DFT results

At the r2SCAN with a full core hole level, an O atom (neighbours Ga at 1.90 Å (which has 4 O), Ga at 1.93 Å (4 O), Ga at 1.97 Å (4 O); 1.5 Å from the defect) at an O vacancy (charge +2; the missing O was bonded to 3 Ga; nearest metals Ga at 1.4 Å, Ga at 2.2 Å, Ga at 2.4 Å, Ga at 3.4 Å and Ga at 3.5 Å) in indium gallium oxide (amorphous, 1 In per 5 Ga) (remark: such values missed their lab check; a learned potential made the glass; the structure isn't a minimum in HSE06; includes a lasting rearrangement of the glass) shows a shift of the onset of the O K-edge absorption (relative to the same atom without the defect) of 0.89 eV and a shift of the centroid of the O K-edge absorption (relative to the same atom without the defect) of -0.16 eV.
At the r2SCAN with a full core hole level, an O atom (neighbours Zn at 1.97 Å (which has 4 O), Zn at 1.97 Å (5 O), In at 2.16 Å (5 O), In at 2.21 Å (5 O); 3.61 Å from the defect) at an O vacancy (charge +2; the missing O was bonded to 2 In and 2 Zn; nearest metals Zn at 2.1 Å, Zn at 2.3 Å, In at 2.4 Å, In at 2.4 Å and Zn at 2.8 Å) in indium zinc oxide (amorphous, 1 In per 2 Zn) (remark: such values missed their lab check; a learned potential made the glass; includes a lasting rearrangement of the glass) shows a shift of the onset of the O K-edge absorption (relative to the same atom without the defect) of -0.04 eV and a shift of the centroid of the O K-edge absorption (relative to the same atom without the defect) of 0.04 eV.
According to LAK with a full core hole on r2SCAN geometries, an O atom (of a hydroxyl; neighbours Ga at 1.93 Å (which has 5 O), Ga at 1.93 Å (4 O); H at 0.970 Å; 0.97 Å from the defect) at interstitial H (charge +1; as a hydroxyl; nearest metals Ga at 2.5 Å, Ga at 2.5 Å, Zn at 2.9 Å, In at 3.0 Å and In at 4.0 Å) in amorphous In-Ga-Zn oxide (In:Ga:Zn = 1:2:1) (remark: such values missed their lab check; a learned potential made the glass; includes a lasting rearrangement of the glass) has a shift of the onset of the O K-edge absorption (relative to the same atom without the defect) of 1.64 eV and a shift of the centroid of the O K-edge absorption (relative to the same atom without the defect) of 0.84 eV.
According to r2SCAN with a full core hole, an O atom (neighbours Ga at 2.08 Å (which has 5 O), In at 2.17 Å (4 O), In at 2.25 Å (5 O), In at 2.32 Å (6 O); 3.05 Å from the defect) at an O vacancy (charge +2; the missing O was bonded to 3 In; nearest metals In at 2.3 Å, In at 2.6 Å, Ga at 2.9 Å, In at 3.3 Å and Ga at 3.4 Å) in indium gallium oxide (amorphous, 2 In per 1 Ga) (remark: such values missed their lab check; a learned potential made the glass) has a shift of the onset of the O K-edge absorption (relative to the same atom without the defect) of -0.06 eV and a shift of the centroid of the O K-edge absorption (relative to the same atom without the defect) of -0.27 eV.
According to r2SCAN with half a core hole, an O atom (of a hydroxyl; neighbours Zn at 2.03 Å (which has 4 O), Zn at 2.12 Å (5 O), In at 2.14 Å (5 O); H at 0.995 Å; 1.0 Å from the defect) at interstitial H (charge +1; as a hydroxyl; nearest metals Zn at 2.4 Å, Zn at 2.4 Å, Zn at 2.4 Å, Zn at 2.6 Å and In at 2.7 Å) in amorphous InGaZnO_x (In/Ga/Zn molar ratio 1/1/4) (remark: such values missed their lab check; a learned potential made the glass; includes a lasting rearrangement of the glass) has a shift of the onset of the O K-edge absorption (relative to the same atom without the defect) of 1.53 eV and a shift of the centroid of the O K-edge absorption (relative to the same atom without the defect) of 1.65 eV.
According to r2SCAN with a full core hole, an O atom (neighbours Zn at 1.99 Å (which has 4 O), In at 2.11 Å (6 O), In at 2.12 Å (5 O); 3.23 Å from the defect) at an O vacancy (charge 0; the missing O was bonded to 3 In and 1 Zn; nearest metals In at 2.0 Å, In at 2.2 Å, In at 2.5 Å, Zn at 3.3 Å and In at 3.5 Å) in indium zinc oxide (amorphous, 5 In per 1 Zn) (remark: such values missed their lab check; a learned potential made the glass; it may ionize in a larger cell) has a shift of the onset of the O K-edge absorption (relative to the same atom without the defect) of -0.35 eV and a shift of the centroid of the O K-edge absorption (relative to the same atom without the defect) of 0.29 eV.
According to r2SCAN with half a core hole, the O atom (of those within 4 Å) whose 1s level changes most at an O vacancy (charge +2) in InGaZnO4 in the amorphous phase (remark: such values missed their lab check; a learned potential made the glass; some sites include a lasting rearrangement of the glass) has a shift of the onset of the O K-edge absorption (relative to the same atom without the defect, highest of 71 sites) of 1.11 eV, a scatter (1σ) of the shift of the onset of the O K-edge absorption (over 71 sites) of 0.40 eV, a shift of the onset of the O K-edge absorption (relative to the same atom without the defect, mean over the 5 sites where it's bonded to 2 In and 1 Ga) of -0.55 eV and a shift of the onset of the O K-edge absorption (relative to the same atom without the defect, mean over the 3 sites where it's bonded to 3 In) of -0.16 eV.
At the r2SCAN with half a core hole level, an O atom (neighbours Zn at 1.97 Å (which has 4 O), Zn at 1.97 Å (4 O), Ga at 2.00 Å (5 O), Zn at 2.08 Å (4 O); 2.56 Å from the defect) at an O vacancy (charge +2; the missing O was bonded to 4 Zn; nearest metals Zn at 1.9 Å, Zn at 2.2 Å, Zn at 2.4 Å, Zn at 2.7 Å and Zn at 2.9 Å) in amorphous InGaZnO_x (In/Ga/Zn molar ratio 1/1/2) (remark: such values missed their lab check; a learned potential made the glass) shows a shift of the onset of the O K-edge absorption (relative to the same atom without the defect) of -0.24 eV and a shift of the centroid of the O K-edge absorption (relative to the same atom without the defect) of -0.15 eV.